Simulation summary

Compound & Space group & Case & Method & Remark & Result & expt. \\
\hline
Ba2Fe2OSe2F2 & I4/mmm & - & PBEsol+SOC & - & near-Fermi-level density of states (DOS, window half-width ≈ 0.2 eV) 0.353 states/eV per atom; maximum local spin moment 3.439 μ_B; highest atom-resolved orbital moment m$_L$ in absolute value 0.069 μ_B & - \\
tetragonal HfPd$_2$NiGe$_2$ & P$\bar{4}$m2 & at the lattice parameters of TiPd$_2$NiGe$_2$ & SCAN & - & near-Fermi-level density of states (DOS, window half-width ≈ 0.2 eV) 0.627 states/eV per atom & - \\
trigonal CdLaAu$_2$Zn$_2$ & P$\bar{3}$m1 & +2.25% strain along the [11$\bar{2}$0] axis, no transverse cell relaxation & HSE06 & - & near-Fermi-level density of states (DOS, window half-width ≈ 0.2 eV) 0.444 states/eV per atom; strain energy 4.482 meV/atom; σ$_{uniaxial}$ (tensile > 0) 2.865 GPa & - \\
tetragonal V$_3$NbNi$_2$ & P4/mmm & - & PBEsol & - & near-Fermi-level density of states (DOS, window half-width ≈ 0.2 eV) 1.410 states/eV per atom; Voigt–Reuss–Hill shear modulus 38.61 GPa; polycrystalline Young's modulus (Hill) 108.9 GPa; C$_{11}$ 239.7 GPa; C$_{12}$ 225.3 GPa; C$_{13}$ 141.6 GPa & - \\
rhombohedral Hf$_4$Mo & R$\bar{3}$m & - & mBEEF & - & near-Fermi-level density of states (DOS, window half-width ≈ 0.2 eV) 0.817 states/eV per atom & - \\
Mo5Fe3Ni2 & Cm & at 10 GPa & r2SCAN+rVV10 & - & near-Fermi-level density of states (DOS, window half-width ≈ 0.2 eV) 0.834 states/eV per atom; spin polarization near E$_F$ -16.35 %; maximum local spin moment 2.730 μ_B & - \\
hexagonal Pd$_2$Si (palladium silicide) & P6$_3$/mmc & at a pressure of 15 GPa & vdW-DF & - & near-Fermi-level density of states (DOS, window half-width ≈ 0.2 eV) 0.404 states/eV per atom & - \\
monoclinic Sn$_4$GeSiC$_2$ & Pm & +4.5% strain along the [100] axis, no transverse cell relaxation & PBEsol & - & near-Fermi-level density of states (DOS, window half-width ≈ 0.2 eV) 0.271 states/eV per atom; strain energy 18.51 meV/atom; σ$_{uniaxial}$ (tensile > 0) 5.714 GPa & - \\
ThCr2Si2-type BaPd2As2 & I4/mmm & at 4.5 GPa & LDA & - & near-Fermi-level density of states (DOS, window half-width ≈ 0.2 eV) 0.407 states/eV per atom & - \\
tetragonal GaSe (gallium selenide) & I4/mmm & - & r2SCAN & - & near-Fermi-level density of states (DOS, window half-width ≈ 0.2 eV) 0.089 states/eV per atom & - \\
cubic MnCo$_2$Sn & Fm$\bar{3}$m & +1.5% biaxial strain parallel to (111) & PBEsol & - & near-Fermi-level density of states (DOS, window half-width ≈ 0.2 eV) 0.347 states/eV per atom; mean Fermi speed 5.147 10⁵ m/s; spin polarization near E$_F$ 77.55 %; maximum local spin moment 3.167 μ_B; strain energy 6.958 meV/atom; half-trace of the in-plane stress tensor (compression negative) 5.634 GPa & unstrained MnCo2Sn (L2_1, Fm-3m): ordered moment = 3.6 μB (for Mn) \\
FeGa2Al6 & P-62m & - & mBEEF & - & near-Fermi-level density of states (DOS, window half-width ≈ 0.2 eV) 0.281 states/eV per atom; spin polarization near E$_F$ 6.03 %; maximum local spin moment 0.786 μ_B & - \\
hexagonal Zr$_6$FeAl$_2$ & P$\bar{6}$2m & - & r2SCAN & - & near-Fermi-level density of states (DOS, window half-width ≈ 0.2 eV) 1.058 states/eV per atom & - \\
orthorhombic CaIrSiSn & Cmc2$_1$ & at a pressure of 2 GPa & HISS & doubtful: it relaxed to a cell whose proportions differ from the given one's by over 8% & near-Fermi-level density of states (DOS, window half-width ≈ 0.2 eV) 0.148 states/eV per atom & - \\
tetragonal IrCo$_8$ & I4/mmm & - & PBEsol & - & near-Fermi-level density of states (DOS, window half-width ≈ 0.2 eV) 1.302 states/eV per atom; spin polarization near E$_F$ -46.05 %; maximum local spin moment 1.607 μ_B & - \\
hexagonal NbIr$_2$ & P6/mmm & - & OFR2 & - & near-Fermi-level density of states (DOS, window half-width ≈ 0.2 eV) 1.104 states/eV per atom; mean Fermi speed 4.706 10⁵ m/s & - \\
tetragonal FeCu$_3$ & I4/mmm & at the lattice parameters of FeIr$_3$ & LDA & - & near-Fermi-level density of states (DOS, window half-width ≈ 0.2 eV) 1.091 states/eV per atom; mean Fermi speed 2.471 10⁵ m/s; spin polarization near E$_F$ -70.84 %; maximum local spin moment 2.821 μ_B & - \\
tetragonal Ag$_7$Cu & P4/mmm & +2% equibiaxial strain in (110), other strain components zero & mBEEF & - & near-Fermi-level density of states (DOS, window half-width ≈ 0.2 eV) 0.276 states/eV per atom & - \\
Fe3Zn & Immm & - & PBEsol & - & near-Fermi-level density of states (DOS, window half-width ≈ 0.2 eV) 0.767 states/eV per atom; mean Fermi speed 2.696 10⁵ m/s; spin polarization near E$_F$ -0.07 %; maximum local spin moment 2.237 μ_B; relative energy vs. the Fm$\bar{3}$m polymorph -18.81 meV/atom & - \\
orthorhombic Fe$_7$Ni & Pmmm & -1.5% biaxial strain parallel to (001) & PBEsol & - & near-Fermi-level density of states (DOS, window half-width ≈ 0.2 eV) 1.188 states/eV per atom; spin polarization near E$_F$ -8.89 %; maximum local spin moment 2.513 μ_B; strain energy 6.125 meV/atom; half-trace of the in-plane stress tensor (compression negative) -6.065 GPa & - \\
rhombohedral SrCoCuZn & R3m & - & HSE12s & - & near-Fermi-level density of states (DOS, window half-width ≈ 0.2 eV) 0.462 states/eV per atom; spin polarization near E$_F$ -15.80 %; maximum local spin moment 2.035 μ_B & - \\
HfSTe & Aem2 & - & LDA & - & near-Fermi-level density of states (DOS, window half-width ≈ 0.2 eV) 0.232 states/eV per atom & - \\
tetragonal Li$_3$BiSe$_4$ & I4/mmm & - & r2SCAN & - & near-Fermi-level density of states (DOS, window half-width ≈ 0.2 eV) 0.841 states/eV per atom & - \\
orthorhombic Hf$_2$PdN & Cmcm & +3% uniaxial deformation along [100] & r2SCAN & - & near-Fermi-level density of states (DOS, window half-width ≈ 0.2 eV) 0.577 states/eV per atom; strain energy 9.458 meV/atom; σ$_{uniaxial}$ (tensile > 0) 7.051 GPa & - \\
tetragonal LaCoSn$_6$ & P4/mmm & - & PBEsol & - & near-Fermi-level density of states (DOS, window half-width ≈ 0.2 eV) 0.907 states/eV per atom & - \\
Ni2MnGa & Fm-3m & - & TPSS & - & near-Fermi-level density of states (DOS, window half-width ≈ 0.2 eV) 0.676 states/eV per atom; mean Fermi speed 4.246 10⁵ m/s; spin polarization near E$_F$ -34.63 %; maximum local spin moment 3.404 μ_B & ordered moment = 2.74 μB (L2_1, for Mn, extrapolated to 0 K, polarised neutron scattering) \\
CaPt6B2 & P6/mmm & at 4.5 GPa & rMS-RPBEl & - & near-Fermi-level density of states (DOS, window half-width ≈ 0.2 eV) 0.292 states/eV per atom & - \\
hexagonal VGe$_2$ (vanadium digermanide) & P6$_2$22 & +3.6% biaxial strain parallel to (11$\bar{2}$0) & revTPSS & - & near-Fermi-level density of states (DOS, window half-width ≈ 0.2 eV) 0.683 states/eV per atom & - \\
monoclinic Ca$_2$Pd$_2$Ag & C2/c & - & PBEsol & - & near-Fermi-level density of states (DOS, window half-width ≈ 0.2 eV) 0.327 states/eV per atom; Voigt–Reuss–Hill shear modulus 24.91 GPa; polycrystalline Young's modulus (Hill) 66.38 GPa; ν$_{VRH}$ 0.332; polycrystalline longitudinal elastic wave velocity v$_l$ 3.960 km/s; polycrystalline shear wave velocity 1.984 km/s & - \\
cubic TiRu$_2$Si & Fm$\bar{3}$m & +0.5% uniaxial deformation along [110] & TM & - & near-Fermi-level density of states (DOS, window half-width ≈ 0.2 eV) 0.021 states/eV per atom; strain energy 0.325 meV/atom; σ$_{uniaxial}$ (tensile > 0) 1.823 GPa & - \\
orthorhombic Fe$_5$CoPt$_4$ & Cmmm & at the lattice parameters of Fe$_5$CoNi$_4$ & PBEsol & doubtful & near-Fermi-level density of states (DOS, window half-width ≈ 0.2 eV) 1.090 states/eV per atom; spin polarization near E$_F$ 21.79 % & - \\
rhombohedral Ru$_2$CoAl$_4$ & R$\bar{3}$m & - & HSE06 & - & near-Fermi-level density of states (DOS, window half-width ≈ 0.2 eV) 0.281 states/eV per atom; Voigt–Reuss–Hill shear modulus 76.59 GPa; polycrystalline Young's modulus (Hill) 200.0 GPa; C$_{11}$ 288.0 GPa; C$_{12}$ 125.6 GPa; C$_{13}$ 105.0 GPa & - \\